Computed values

Within DFT (r2SCAN), an O atom (neighbours Ga at 1.98 Å (which has 5 O), In at 2.07 Å (4 O), In at 2.08 Å (5 O); 3.18 Å from the defect) at an O vacancy (charge +2; the missing O was bonded to 2 In, 1 Ga and 1 Zn; nearest metals In at 2.3 Å, Zn at 2.5 Å, In at 3.0 Å, Ga at 3.3 Å and Ga at 3.4 Å) in amorphous InGaZnO4 (cooled at 270 K/ps) (remark: such values missed their lab check; a learned potential made the glass; includes a lasting rearrangement of the glass) is found to have a quadrupole coupling C_Q of ¹⁷O of 5.45 MHz and a field-gradient asymmetry η of 0.36.

The removal of one surface atom as CuBr(g) on Br-covered Cu(111) at a coverage of 4.6 Br atoms/nm², starting from the clean surface (0.66 nm² cell) was studied in RPBE//r²SCAN+rVV10 (remark: not checked against measurements; an upper bound), where its removal energy (at the easiest site found, with any ligands taken from the surface) equals 2.89 eV.

An O atom (in C13H17HfO; bonded to C and Hf, and to Ru of the surface) of reacted Hf(MeCp)2Me(OMe) (split into C13H17HfO (on Ru) and CH3 (on Ru)) on bare (0001)-oriented ruthenium surface (coverage 0.63 per nm²) was studied in RPBE ΔSCF on r²SCAN+rVV10 geometries (remark: not checked against measurements; other products may be lower), where its core-level O 1s binding-energy shift (relative to O bonded to C and Hf in gaseous Hf(MeCp)2Me(OMe), after adding the adsorbate-free surface's work function) equals 0.18 eV.

Within DFT (PBEsol), the exchange of a host Ni atom with a neighboring Ni vacancy in orthorhombic Ni₂Si (dinickel silicide) [#62] (2.54 Å jump with fractional vector -0.29, -0.5, 0.15, from the 4c Ni site whose nearest neighbor is Si at 2.32 Å to the 4c Ni site whose nearest neighbor is Si at 2.29 Å) (remark: not checked against measurements) is found to have an energy barrier of 1.04 eV and an energy barrier of the reverse jump of 0.97 eV.

Within a collision-limit estimate on ωB97M(2)//PBE0-D3(BJ), the gas-phase reaction PMe2I → PMe2 + I (remark: not checked against measurements) is found to have a log10 of an upper bound on the high-pressure rate constant in s⁻¹ (200 °C) of -8.9, a log10 of an upper bound on the high-pressure rate constant in s⁻¹ (300 °C) of -4.5 and a log10 of an upper bound on the high-pressure rate constant in s⁻¹ (400 °C) of -1.4.

The cell's unreacted Si-H bonds (7, held in place) around the step Si-H* + SiMe3(NMe2) → Si-SiMe3* + HNMe2 on Si(100)-(2×1), with one H on each dimer atom (1.2 nm² cell) was studied in PBEsol Born charges (remark: not checked against measurements; the product may have lower forms; rough, from few k-points), where its summed infrared intensity of their stretches (after the step, field normal to the surface) equals 77 km/mol.

Within PBEsol ΔSCF on r²SCAN+rVV10 geometries, an N atom (in C8H24N4Ta; bonded to 2 C and Ta; one of 2 alike) of reacted Ta(NMe2)5 (split into C8H24N4Ta (on Al and O) and C2H6N (on Al)) on clean α-Al₂O₃(0001) (coverage 0.73 per nm²) (remark: not checked against measurements; other products may be lower) is found to have a core-level N 1s binding-energy shift (relative to N bonded to 2 C and Ta in gaseous Ta(NMe2)5, the mean over its unlike such atoms) of 1.01 eV.

Within hybrid DFT (HSE06), interstitial H near the a-Al₂O₃/a-InGa₃Zn₂O₈ interface (2.6 Å into the amorphous Al2O3 from interface 1, bonded to 1 O at charge +1, bonded to 1 Al at charge -1) (remark: one site in one model) is found to have a net spin moment (charge state -1) of 0.00 μB, a length of the H atom's shortest bond, to Al (charge state -1) of 1.609 Å and an intrinsic atomic orbital (IAO) charge of the H atom (charge state -1) of -0.27 e.